Bi4Se3Te3 (R-3m)
functional: r2SCAN+D3(BJ)
ρ: 7.590 g/cm³
nearest-neighbor distance averaged over all atoms: 2.998 Å
a: 4.271 Å
length of lattice vector c: 60.48 Å
average Bi-site bond length (6 nearest neighbors): 3.061 Å

ZrGe2 (P4/nmm)
functional: DFT (r2SCAN)
ρ: 6.856 g/cm³
nearest-neighbor distance averaged over all atoms: 2.744 Å
a: 3.625 Å
length of lattice vector c: 8.718 Å
minimum Zr–neighbor distance d<sub>min</sub>: 2.835 Å

GaCuSeTe (R3m, no. 160)
functional: rVV10
ρ: 5.550 g/cm³
nearest-neighbor distance averaged over all atoms: 2.504 Å
a: 4.100 Å
length of lattice vector c: 41.90 Å
average Cu-site bond length (4 nearest neighbors): 2.456 Å

TaPt4Ni4 (I4/mmm)
functional: DFT-PBEsol
ρ: 16.53 g/cm³
nearest-neighbor distance averaged over all atoms: 2.600 Å
a: 7.953 Å
length of lattice vector c: 3.800 Å
average Ta-site bond length (12 nearest neighbors): 2.688 Å

Sn<sub>3</sub>In<sub>2</sub>S<sub>3</sub>Te<sub>3</sub> (R3m, no. 160)
functional: r2SCAN+rVV10
ρ: 5.793 g/cm³
nearest-neighbor distance averaged over all atoms: 2.791 Å
a: 4.119 Å
length of lattice vector c: 62.31 Å
average Sn-site bond length (3 nearest neighbors): 2.760 Å

In₄GaAlP₆ (indium gallium aluminum phosphide) (Cm)
functional: DFT (r2SCAN)
ρ: 4.310 g/cm³
nearest-neighbor distance averaged over all atoms: 2.468 Å
a: 17.79 Å
b-axis length: 4.063 Å
length of lattice vector c: 8.125 Å
angle between the a and c axes of the conventional cell: 103.2 °

WNi7 (I4/mmm)
functional: DFT (r2SCAN)
ρ: 11.16 g/cm³
nearest-neighbor distance averaged over all atoms: 2.464 Å
a: 3.563 Å
length of lattice vector c: 13.94 Å
average Ni-site bond length (12 nearest neighbors): 2.500 Å

Nb5VCoCu (Pmm2)
functional: DFT (r2SCAN)
ρ: 8.410 g/cm³
nearest-neighbor distance averaged over all atoms: 2.544 Å
a: 5.029 Å
b-axis length: 5.030 Å
length of lattice vector c: 4.979 Å
average Cu-site bond length (12 nearest neighbors): 2.810 Å

ordered AgZnAl<sub>0.5</sub>Ga<sub>0.5</sub>Se<sub>3</sub> (P1, no. 1)
functional: hybrid DFT (HSE06)
ρ: 5.202 g/cm³
nearest-neighbor distance averaged over all atoms: 2.441 Å
a: 7.096 Å
b-axis length: 7.100 Å
length of lattice vector c: 7.177 Å
average Se-site bond length (4 nearest neighbors): 2.517 Å

Rh<sub>3</sub>CoTa<sub>12</sub> (Fm-3, no. 202)
functional: DFT (r2SCAN)
ρ: 15.68 g/cm³
nearest-neighbor distance averaged over all atoms: 2.632 Å
a: 10.24 Å
average Co-site bond length (12 nearest neighbors): 2.840 Å

C<sub>12</sub>F<sub>8</sub>N<sub>4</sub>S<sub>2</sub> (C2/m, no. 12)
functional: r2SCAN+D3(BJ)
ρ: 2.099 g/cm³
nearest-neighbor distance averaged over all atoms: 1.358 Å
a: 10.16 Å
b-axis length: 6.198 Å
length of lattice vector c: 10.47 Å
angle between the a and c axes of the conventional cell: 92.25 °

Hf<sub>5</sub>C<sub>4</sub>N (R-3m, no. 166)
functional: DFT (r2SCAN)
ρ: 12.84 g/cm³
nearest-neighbor distance averaged over all atoms: 2.283 Å
a: 3.270 Å
length of lattice vector c: 39.97 Å
average N-site bond length (6 nearest neighbors): 2.333 Å

MnKC<sub>3</sub>N<sub>3</sub> (Fm-3m, no. 225)
functional: DFT-PBEsol
ρ: 2.337 g/cm³
nearest-neighbor distance averaged over all atoms: 1.570 Å
a: 9.927 Å
average K-site bond length (24 nearest neighbors): 3.559 Å

A15 Fe
functional: DFT (r2SCAN)
ρ: 7.751 g/cm³
nearest-neighbor distance averaged over all atoms: 2.355 Å
a: 4.574 Å
average distance from the Fe site to the atoms in its nearest-neighbour shell: 2.636 Å
experiment: Fe (bc cubic, Im-3m): density = 7.86 g/cm³ (293 K)

Co6IrPt (P4/mmm)
functional: DFT (r2SCAN)
ρ: 12.68 g/cm³
nearest-neighbor distance averaged over all atoms: 2.564 Å
a: 3.650 Å
length of lattice vector c: 7.285 Å
average Co-site bond length (12 nearest neighbors): 2.579 Å

MnSc<sub>6</sub>GeN (F-43m, no. 216)
functional: DFT-PBEsol
ρ: 4.157 g/cm³
nearest-neighbor distance averaged over all atoms: 2.351 Å
a: 8.695 Å
average Mn-site bond length (12 nearest neighbors): 3.074 Å